Computed values

formula & case & theory & remark & result \\
\hline
P replacing Si at the (113) twin boundary of C54-type TiSi2 & solute coverage 2.79 nm⁻², axes a < b < c & LAK + Landauer transport & the same calculation in r2SCAN missed its lab check on pure metals' clean boundaries; may not be converged & Δγ_GB (specific resistance change from the clean GB) 0.28 fΩ m²; specific resistance (resistance × area) 1.94 fΩ m²; mean reflection coefficient for electrons 53.9 %; Landauer conductance per unit area 0.2783 ×10¹⁵ S/m² \\
lone rhodium (Rh) atom on free-standing pristine monolayer 1H-MoS2, lattice stretched 2% in both in-plane directions & transition state for permeation through the layer & r2SCAN+rVV10 & - & distance from the sheet's mid-plane 1.02 angstrom; Bader partial charge of rhodium 0.16 e; local magnetic moment on the Rh atom from Hirshfeld partitioning 0.12 Bohr magnetons; total magnetization 1 Bohr magnetons; nearest-neighbour Rh–S distance 2.25 angstrom; nearest-neighbour Rh–Mo distance 2.50 angstrom \\
a-InGaO (In:Ga = 3:1) & O atom (bonded to 2 In and 1 Ga; 2.80 Å from the defect) at an O vacancy holding two H (charge 0; as two H on metals; the missing O was bonded to 1 In and 2 Ga; nearest metals Ga at 1.8 Å, In at 2.2 Å, Ga at 2.5 Å, Ga at 2.9 Å and Ga at 3.5 Å) & LAK on r2SCAN geometries & such values missed their lab check; a learned potential made the glass & ¹⁷O quadrupole coupling constant (C_Q) 4.14 MHz \\
P + Cr system (two neutral atoms in free space) & lowest-energy electronic solution found, vs. two non-interacting atoms & scalar-relativistic ωB97M-V & not checked against measurements & interaction energy ΔE_int at 0.5 Å 761.7 eV; interaction energy ΔE_int at 0.6 Å 450.3 eV; interaction energy ΔE_int at 0.7 Å 282.4 eV; interaction energy ΔE_int at 0.8 Å 172.7 eV; interaction energy ΔE_int at 0.9 Å 104.0 eV; interaction energy ΔE_int at 1 Å 63.54 eV \\
gaseous MnOCl & name: chlorooxomanganese & binary-encounter-Bethe (BEB) theory on Hartree-Fock orbitals with an ωB97M-V threshold & not checked against measurements; its ionization threshold is unsure; Hartree-Fock's electronic state may differ from DFT's; spin-contaminated & rate coefficient for ionization by electron impact (Maxwell–Boltzmann distribution, k_BT_e = 2 eV) 1.2e-16 m³/s; rate coefficient for ionization by electron impact (Maxwell–Boltzmann distribution, k_BT_e = 3 eV) 1.2e-15 m³/s; rate coefficient for ionization by electron impact (Maxwell–Boltzmann distribution, k_BT_e = 5 eV) 8.6e-15 m³/s; rate coefficient for ionization by electron impact (Maxwell–Boltzmann distribution, k_BT_e = 10 eV) 4.8e-14 m³/s \\
amorphous Ga-Zn oxide (Ga:Zn = 1:5) & O atom (bonded to 2 Ga and 1 Zn at 1.83 to 1.97 Å), defect-free, quenched sample 2 & HSE06 on r2SCAN geometries & such values missed their lab check; a learned potential made the glass & ¹⁷O quadrupole coupling constant (C_Q) 5.50 MHz \\
gas-phase reaction H2O + Si(OCH3)(OSiH3)3 → CH3OH + Si(OH)(OSiH3)3 & second reactant: a molecular model of a methoxy group; surface modeled: silica & transition-state theory with Eckart tunneling on PBE0-D3(BJ)//ωB97X-D3(BJ) & not checked against measurements & log₁₀ of the rate coefficient in cm³ molecule⁻¹ s⁻¹ at 100 °C in the high-pressure limit -27.0; log₁₀ of the rate coefficient in cm³ molecule⁻¹ s⁻¹ at 200 °C in the high-pressure limit -24.5; log₁₀ of the rate coefficient in cm³ molecule⁻¹ s⁻¹ at 300 °C in the high-pressure limit -22.8; log₁₀ of the rate coefficient in cm³ molecule⁻¹ s⁻¹ at 400 °C in the high-pressure limit -21.5 \\
reaction Mo(N(CH3)2)4* → Mo(N(CH3)2)3* + N(CH3)2* on Mo(321) & - & r2SCAN+rVV10//rev-vdW-DF2 & this method puts whole depositions too far uphill & ΔE_r (each adsorbed species calculated separately) -2.41 eV \\